Calculated properties

DFT-PBEsol run on SnHgNa2SSe3 (Cm, No. 8) finished: incompressibility = 23 GPa
SevenNet-0 (machine-learned potential) run on YScAu2O6 (P2/m) finished: incompressibility = 115 GPa
DFT-PBEsol run on InPdLi2 (F-43m, No. 216) finished: incompressibility = 68 GPa
PET-OMat-S (machine-learned potential) run on AuMg2N (R-3m, No. 166) finished: incompressibility = 82 GPa